formula	space group	case	functional	remark	result
amorphous In-Ga-Zn oxide (In:Ga:Zn = 1:2:1)	-	O atom (bonded to 3 In and 1 Ga; 3.01 Å from the defect) at an O vacancy (charge 0; the missing O was bonded to 1 In, 1 Ga and 1 Zn; nearest metals Ga at 1.7 Å, In at 1.8 Å, Zn at 1.9 Å, Ga at 3.7 Å and In at 4.0 Å)	r2SCAN meta-GGA	not checked against measurements; a learned potential made the glass; with the core hole its sign may differ	initial-state O 1s core-level binding energy shift relative to the O average in the defect-free film 0.17 eV; initial-state O 1s core-level binding energy shift relative to the same atom in the defect-free structure 0.11 eV
an intermediate of the gas-phase ligand exchange RhCl(CO)2 + SiF4 → RhF(CO)2 + SiClF3	-	singlet, with both the old and the new bonds	ωB97X-D3(BJ)	-	entropy relative to the separated reactants at 298 K and 1 bar -168.6 J/(mol K); sum of Hirshfeld charges on the atoms of the first reactant 0.28 e
single Br atom on freestanding graphene with a pore formed by removing one C₆ ring and replacing the 6 edge atoms with N	-	-	transition-state theory on rev-vdW-DF2 on r²SCAN+rVV10 geometries	not checked against measurements; rough, by a factor of ten or more; no tunnelling	log₁₀ of the rate in s⁻¹ of crossing the membrane's permeation barrier from the landing site (T = 25 °C) 5.6; log₁₀ of the rate in s⁻¹ of crossing the membrane's permeation barrier from the landing site (T = 400 °C) 9.2
hydroxylated α-Al<sub>2</sub>O<sub>3</sub>(0001) (5.1 terminal OH/nm², 5.1 bridging OH/nm²)	-	Si atom (in C4H13N2Si; bonded to H and 2 N, and to O of the surface) of the adsorbed product of the step O-H* + SiH(NMe2)3 → O-SiH(NMe2)2* + HNMe2, coverage 0.73 per nm²	r²SCAN ΔSCF on r²SCAN+rVV10 geometries	not checked against measurements; the product may have lower forms	ΔE<sub>B</sub>(Si 2p3/2) vs. gas-phase SiH(NMe2)3 Si bonded to H and 3 N 0.41 eV; initial-state part of the Si 2p3/2 shift (relative to Si bonded to H and 3 N in gaseous SiH(NMe2)3) 1.07 eV; final-state (screening) part of the Si 2p3/2 shift (relative to Si bonded to H and 3 N in gaseous SiH(NMe2)3) -0.66 eV
w-aluminium nitride	-	Sc-Ti pair (Sc<sub>Al</sub>–Ti<sub>Al</sub>), charge -1, spin 1, about Cs symmetry, nucleus: Sc with 4 N at 2.05 to 2.09 Å, part of the defect, 2.85 Å from the atom with the most spin	DD-PBE0 on HSE06 geometries	-	integrated spin magnetization in the atom's Voronoi volume 0.199 electrons
hafnium disilicide	Cmcm, #63	C49 structure, axes c < a < b, in shear on (010) along [100], other stresses relaxed	r2SCAN meta-GGA	-	ρv² of the slowest elastic wave under 17.5% shear strain 19.4 GPa
Zr	P63/mmc	interstitial F, most stable site, F next to 6 Zr, F taken from F2 gas	r²SCAN+rVV10 on rescaled r²SCAN geometries	not checked against measurements	E<sub>sol</sub> (no ZPE) -4.34 eV; energy of solution corrected for zero-point vibrations using r2SCAN frequencies -4.32 eV
shorted TiC/PbZr<sub>0.5</sub>Ti<sub>0.5</sub>O<sub>3</sub>/TiC ferroelectric capacitor (tetragonal P4mm film, all layers (001)-oriented)	-	17 cation planes thick, ending in (Zr,Ti)O2, ordered alloy, rock-salt TiC strained to fit the film, abrupt single-domain model	r²SCAN+rVV10	the same calculation in HSE06 missed its lab check; the electrode is strained by up to 7.7%; carriers spilled into the film in r2SCAN+rVV10, so barriers and fields reflect a pinned band edge, not the interface	conduction-band offset from the electrode Fermi level (P away from the interface) 1.07 eV; Φ<sub>n</sub> (P pointing toward the interface) -0.20 eV; p-type Schottky barrier with polarisation pointing away from the interface 1.75 eV; hole Schottky barrier height with polarization pointing toward the interface 3.02 eV
wurtzite gallium(III) nitride	-	Re substituting for Ga, charge +3, spin 1/2, about Cs symmetry, nucleus: Ga with 4 N at 1.91 to 2.08 Å, 3.25 Å from the atom with the most spin, mean of 2 alike	HSE06 hybrid DFT	the isotropic part lacks core polarization	⁶⁹Ga principal hyperfine coupling constant (smallest in magnitude) 54.0 MHz; middle principal value of A(⁶⁹Ga) by magnitude 54.3 MHz; largest-magnitude principal value of the ⁶⁹Ga hyperfine tensor 71.8 MHz
the reaction SiH3Cl* → SiH2Cl* + H* on Si-terminated PtSi(011) (axes b < a < c) precovered with 5.1 F per nm²	-	1.58 nm² cell	RPBE//rev-vdW-DF2	it binds differently on the clean surface; the top lies below the separated reactants or products	transition-state energy relative to that on the clean surface, both referenced to the gas phase 0.37 eV
amorphous indium zinc oxide with an atomic In:Zn ratio of 1:1	-	O atom (neighbours Zn at 1.96 Å (which has 4 O), Zn at 2.02 Å (4 O), In at 2.24 Å (5 O), In at 2.26 Å (6 O)), defect-free, quenched sample 6, 1 eV broadening, energy scale calibrated to ZnO's measured peak	r²SCAN with a full core hole	such values missed their lab check; a learned potential made the glass	E<sub>onset</sub> (O K-edge, σ = 0.25 Mb) 531.96 eV; O K-edge absorption centroid position in the 528–548 eV window 538.13 eV; O K-edge XANES peak energy (peak 1 of 3) 534.2 eV; O K-edge absorption peak energy (2nd of 3 peaks) 536.1 eV; O K-edge absorption peak energy (3rd of 3 peaks) 538.1 eV
isolated slab with 8 metal-atom layers built from bulk ferroelectric Pca21 Hf<sub>0.5</sub>Zr<sub>0.5</sub>O<sub>2</sub> in the (011) orientation	-	polar axis c, Hf and Zr in alternate planes, at +1.5% biaxial strain, bare	one-shot HSE06 on r²SCAN+rVV10 orbitals and geometries	not checked against measurements; it may have no barrier to the lower form; only metastable; the k-mesh can miss a band edge	electron affinity of the P+ face measured from the bulk E<sub>C</sub> 0.58 eV; depth of the bulk conduction band minimum below the vacuum level of the negative polar face 2.23 eV